crystal & case & theory & remark & shortest Al–Al bond length [Å] & max. Al-Al bond distance [Å] & bond length between surface Al and adsorbate N [Å] \\
\hline
bare (111)-oriented aluminum surface & surface Al atom (bonded to 7 Al, and to N of the adsorbate; level with the adsorbate-free surface's top heavy atom) beside the adsorbed product of the step N2H4 → NHNH2* + H* (N2H4 dissociates at a bond to H), surface coverage 0.91 nm⁻² & r²SCAN+rVV10 & the product may have lower forms & 2.68 & 2.92 & 2.05 \\